First-principles data

Ga$_{2}$CoFe$_{5}$ (P4/mmm, tetragonal) by r²SCAN => V/N 12 Å3/atom
BeLi$_{2}$O$_{2}$ (P2$_{1}$/c, monoclinic) by HSE => computed E$_{g}$ 7.6 eV
TiTl$_{2}$F$_{6}$ (P$\bar{3}$m1, trigonal) by GGA-PBEsol => density ρ 6.57 g/cm3, energy relative to the most stable decomposition products -21 meV atom⁻¹
LaAgBi10Ta4O28 (P1), (110) surface by r²SCAN (remark: perhaps lowered by a distortion) => surface energy σ 0.7 J/m²
hexagonal GaInO$_{3}$ by HSE => computed E$_{g}$ 3.3 eV [expt.: GaInO3 (β-Ga2O3 type, C2/m): band gap 3.3 eV (approximate)]
gallium orthoarsenate (GaAsO$_{4}$) (Imma, orthorhombic) by HSE => net magnetization 0.0 μB per atom
V$_{2}$Si$_{4}$O$_{13}$ (P1, triclinic) by r²SCAN => bulk modulus K 17 GPa
titania (TiO$_{2}$) (C2/m, monoclinic), (11$\bar{1}$)-oriented surface, on: cation by r2SCAN+U => E$_{ad}$ of H$_{2}$O on a metal(loid) cation -0.92 eV, E$_{ad}$ of NH$_{3}$ on a metal(loid) cation -1.21 eV, cation-site adsorption energy of H$_{2}$O relative to that of NH$_{3}$ 0.28 eV
Mg5Bi2Te2 (P42/nmc) by r2SCAN+rVV10 => density ρ 4.59 g/cm3, energy relative to the most stable decomposition products 13 meV atom⁻¹, E$_{coh}$ per atom 2.75 eV/atom
BiHf3Si3BO16 (P-4m2), (112) surface by r2SCAN+rVV10 => surface energy σ 2.1 J/m²
calcium difluoride (CaF$_{2}$) (P4$_{2}$/mnm, tetragonal) by r²SCAN => bulk modulus K 71 GPa [expt.: CaF2 (fluorite, Fm-3m): bulk modulus 81 GPa]
NiCu17Ge2 (Pmm2), (001) surface by r²SCAN (remark: on the Ni2Cu2Ge side of (001), next to Cu and Ni) => energy of dissociatively adsorbed H$_{2}$O with adjacent fragments, using the r²SCAN functional -1.02 eV
CsAsS$_{3}$ (P2$_{1}$, monoclinic) by HSE => computed direct gap E$_{g}$^dir 2.87 eV
AlNbRh$_{2}$ (I4/mmm, tetragonal) by revTPSS => V/N 15 Å3/atom
Cd$_{3}$MgTe$_{4}$ (P$\bar{4}$3m, cubic), H$_\text{i}$ center by the study of a defect (r2SCAN+rVV10, against HSE06's band edges) => energy of formation of the defect with the Fermi energy at the gap centre, in the growth limit that favours it 2.07 eV
BeAl2C2 (I-42d) by r²SCAN => density ρ 2.89 g/cm3, energy relative to the most stable decomposition products -4 meV atom⁻¹, E$_{coh}$ per atom 5.49 eV/atom